First-principles data

compound  space group  case  measured  theory  remark  result
TaNb2N3  P-6m2  -  -  LAK  -  DOS within ~0.2 eV of E_F 0.043 states/eV per atom
IrCo3  Cmmm  -3% biaxial strain in the (001) plane  -  DFT (PBEsol)  -  DOS within ~0.2 eV of E_F 1.365 states/eV per atom; average electron speed at the Fermi level 3.271 10⁵ m/s; spin polarization near the Fermi level -14.45 %; largest local magnetic moment (spin contribution) 1.569 μ_B; strain energy 31.94 meV per atom; average in-plane stress (tensile positive) -15.80 GPa
Ti3V2CN4  R-3m  -2.4% uniaxial strain along [11-20]  -  DFT (PBEsol)  -  DOS within ~0.2 eV of E_F 0.467 states/eV per atom
Ga3NPAs  Cm  -  -  DFT (PBEsol)  -  DOS within ~0.2 eV of E_F 0.017 states/eV per atom
cubic SrRuO3  Pm-3m  -  SrRuO3 (perovskite, Pnma): ordered moment = 1.4 μB (for Ru, neutron diffraction)  DFT (PBE)  -  DOS within ~0.2 eV of E_F 0.509 states/eV per atom; spin polarization near the Fermi level 2.00 %; largest local magnetic moment (spin contribution) 1.128 μ_B
Cu6Ir3Pt  P-6m2  at 2 GPa  -  DFT (PBEsol)  -  DOS within ~0.2 eV of E_F 0.935 states/eV per atom
Hg4PbSiP4  Amm2  on the lattice of Au4PbSiP4  -  DFT (PBEsol)  doubtful  DOS within ~0.2 eV of E_F 0.342 states/eV per atom
Al  -  -  shear modulus = 26.1 GPa (fcc, polycrystal), Young's modulus = 70 GPa (fcc), C11 = 108.2 GPa (fcc), C44 = 28.4 GPa (fcc, single crystal, 298 K)  DFT (PBEsol)  -  DOS within ~0.2 eV of E_F 0.399 states/eV per atom; average electron speed at the Fermi level 14.97 10⁵ m/s; arithmetic mean of the Voigt and Reuss shear moduli 32.83 GPa; Young's modulus (Voigt–Reuss–Hill average) 86.98 GPa; C11 119.7 GPa; C44 36.77 GPa
1T-NbSe2  P-3m1  -  -  DFT-LDA  -  DOS within ~0.2 eV of E_F 0.528 states/eV per atom; average electron speed at the Fermi level 5.335 10⁵ m/s
Pb2FeNbO6  P4/mmm  -  PbFe0.5Nb0.5O3 (alloy, rhombohedral perovskite, R3): ordered moment = 2.55 μB (polycrystal, for Fe, 4.2 K, neutron diffraction)  DFT (PBEsol)  -  DOS within ~0.2 eV of E_F 0.320 states/eV per atom; spin polarization near the Fermi level -48.92 %; largest local magnetic moment (spin contribution) 2.932 μ_B
CuInTe2  C2/m  +1% biaxial strain in the (100) plane, other dimensions held  -  DFT (PBE)  -  DOS within ~0.2 eV of E_F 0.670 states/eV per atom; average electron speed at the Fermi level 5.576 10⁵ m/s; strain energy 1.475 meV per atom; average in-plane stress (tensile positive) 1.118 GPa
CsGaOS  Pmm2  on the lattice of CsGaOSe  -  rSCAN  -  DOS within ~0.2 eV of E_F 0.040 states/eV per atom
HfZr2WN4  P3m1  at 4.5 GPa  -  DFT (PBE)  -  DOS within ~0.2 eV of E_F 0.437 states/eV per atom
Zr2CrSi6  C222  -  -  DFT (PBE)  doubtful: the average over energy may be far from the value at the Fermi level itself, and can even change the other way  DOS within ~0.2 eV of E_F 0.343 states/eV per atom
AgCuIn  R3m  -  -  LAK  doubtful  DOS within ~0.2 eV of E_F 0.297 states/eV per atom
TiN  -  -  -  r2SCAN meta-GGA  -  DOS within ~0.2 eV of E_F 0.411 states/eV per atom; average electron speed at the Fermi level 7.251 10⁵ m/s
HfFeB  P-62m  -  -  r2SCAN meta-GGA  -  DOS within ~0.2 eV of E_F 0.322 states/eV per atom
Cu2TlTe2  I4/mmm  -  -  DFT (PBE)  -  DOS within ~0.2 eV of E_F 0.350 states/eV per atom
W3Ti2Al4  C222  -  -  DFT (PBE)  -  DOS within ~0.2 eV of E_F 0.765 states/eV per atom
EuFe2PAs  I4mm  -2.4% uniaxial strain along [100], other dimensions held  -  r²SCAN+rVV10  doubtful  DOS within ~0.2 eV of E_F 0.826 states/eV per atom; spin polarization near the Fermi level 28.31 %
RuSi  P6_3/mmc  -  -  PW91  -  DOS within ~0.2 eV of E_F 0.531 states/eV per atom; average electron speed at the Fermi level 2.284 10⁵ m/s
ZrPtSi2  Pmn21  +2.4% biaxial strain in the (010) plane  -  DFT-LDA  -  DOS within ~0.2 eV of E_F 0.339 states/eV per atom
Mo5Cr2  Fmmm  +1% biaxial strain in the (001) plane  -  DFT (PBEsol)  -  DOS within ~0.2 eV of E_F 0.752 states/eV per atom; strain energy 3.553 meV per atom; average in-plane stress (tensile positive) 4.078 GPa
MoAg  Cmmm  -  -  DFT (PBEsol)  -  DOS within ~0.2 eV of E_F 0.671 states/eV per atom; arithmetic mean of the Voigt and Reuss shear moduli 58.02 GPa; Young's modulus (Voigt–Reuss–Hill average) 158.4 GPa